OH-terminated α-cristobalite SiO$_2$(101) with 4.9 OH nm⁻² as single silanols, reaction Si-O-H* + InMe3 → Si-O-InMe2* + CH4 (next cycle's ligand exchange; following O-H* + SiCl4 → O-SiCl3* + HCl and then O-SiCl3* + H2O → O-SiCl2(OH)* + HCl and then O-SiCl2(OH)* + H2O → O-SiCl(OH)2* + HCl and then O-SiCl(OH)2* + H2O → O-Si(OH)3* + HCl; the grafted Si is bonded to one O of the surface), 1.63 nm² supercell; HSE06-D3(BJ)//r2SCAN+rVV10 with a CCSD(T) cluster correction (remark: not checked against measurements); adsorption energy before reaction (negative if bound) -0.94 eV; reaction energy (from the separated reactants to the separated products) -1.58 eV; reaction energy (from the separated reactants to the adsorbed products, before desorption) -1.74 eV; desorption energy of the gaseous product 0.16 eV